According to HSE06 at r²SCAN's lattice, a vacancy on the N sublattice adjacent to the H interstitial in zinc-blende BN (charge +1, nearly C3v symmetry, local vibrational mode: the only one, mainly a stretch of B-H) has a harmonic wavenumber of 2192 cm-1.
At the detailed balance with unit sticking on optB88-vdW//rev-vdW-DF2 level, PhMe adsorbed on Mo(110) (remark: the same calculation in rev-vdW-DF2 missed its lab check on binding energies) shows a log10 of the desorption rate constant in s⁻¹ (400 °C) of 0.1.
At the DFT (r2SCAN) level, B at a vacancy trap on the Al sublattice of PtAl<sub>2</sub> (Fm-3m) (B with 3 Pt and 3 Al neighbors) (remark: not checked against measurements; the lowest interstitial has a host atom off its site, which may take a high barrier to reach; in the undisturbed crystal it would dissolve less, bind to vacancies much more strongly and perhaps move faster) shows a binding energy of interstitial B to the vacancy (positive if they attract, without zero-point energy) of 1.06 eV and a binding energy of interstitial B to the vacancy (positive if they attract, with zero-point energy) of 1.07 eV.
At the DFT-LDA level, vacancy-compensated Zn-doped Pca2₁ Hf<sub>0.5</sub>Zr<sub>0.5</sub>O<sub>2</sub>, Zn on 3.12% of cation sites and vacancies on 1.56% of O sites ((111) epitaxial film, biaxial strain of +2%, alloy modelled by one Zr<sub>16</sub>Hf<sub>15</sub>ZnO<sub>63</sub> SQS, spatially uniform switching via a tetragonal structure) (remark: the same calculation in r2SCAN+rVV10 missed its lab check; the tetragonal structure is distorted; real films switch at far lower fields) shows an intrinsic coercive field from the path's steepest slope (forward) of 8.5 MV/cm and an intrinsic coercive field from the path's steepest slope (backward) of 7.3 MV/cm.
At the LAK on r²SCAN geometries level, cubic BN (F-43m) with Si on 3.12% of the N sites (2.7×10²¹ cm⁻³) (periodic array of neutral dopants, at the undoped r2SCAN lattice, site symmetry 3m, no spin-orbit coupling) (remark: not checked against measurements; another form is close in energy, and other methods may prefer it) shows a shift on doping of the lowest level into which the valence band edge splits (majority spin) of -0.498 eV, a spectral weight of the lowest level into which the valence band edge splits (majority spin) of 21 %, a shift on doping of the second-lowest level into which the valence band edge splits (majority spin) of -0.436 eV, a spectral weight of the second-lowest level into which the valence band edge splits (majority spin) of 48 %, a shift on doping of the third-lowest level into which the valence band edge splits (majority spin) of 1.407 eV and a spectral weight of the third-lowest level into which the valence band edge splits (majority spin) of 11 %.
According to HSE06-D3(BJ)//r²SCAN+rVV10 with a ωB97M-V cluster correction, the reaction GaCl3(g) → GaCl2* + Cl* (dissociative adsorption) at the two atoms of one dimer (bare Ge and bare Ge) on otherwise Cl-terminated Ge(001)-(2×1) (2.56 nm² surface cell) (remark: r2SCAN+rVV10 missed its lab check on barriers; a higher saddle may lie on the way; a lower path may exist; the saddle covers only a later part of the step; the saddle covers only part of the step) has a reverse barrier of 0.10 eV.
According to r²SCAN-D4/SMD//B3LYP-D4, Sn–O bond cleavage in Sn(CH<sub>3</sub>)(OH)<sub>2</sub>-OSn(OH)<sub>2</sub>CH<sub>3</sub> (tin-oxo photoresist cluster model) by HBr in aqueous solution (3 extra explicit H2O, [preassociated etchant] = 1 M, via initial coordination of the entering group to the metal) (remark: this method missed its lab check; the metal has fewer neighbors than in many solids, so may react far more easily than its film; the metal may hold too few waters; ωB97M-V's barriers on metals are below measured ones; forms with a further bridge, which can be much lower, were left out) has a Gibbs energy barrier at 25 °C (largest rise from the reactants or any minimum reached first) of 21.2 kJ/mol and a log10 of the Eyring rate per bond in s⁻¹ (25 °C, 1 mol/L of preassociated etchant) of 9.1.
According to r²SCAN+rVV10 on r²SCAN geometries, one impact of a neutral 25 eV Ar atom on Si(100)-(2×1), with one H on each dimer atom, after adding 5.1 HF per nm² (perpendicular incidence, path 1.55 Å from F lying 0.4 Å above the top and 1.44 Å from Si lying 0.5 Å below the top, slab temperature 0 K) (remark: not checked against measurements; a longer run might end differently; one trajectory, not a mean) has a lasting energy change (of the relaxed slab and whatever left it, at rest, over the untouched slab and the free projectile) of 0.67 eV.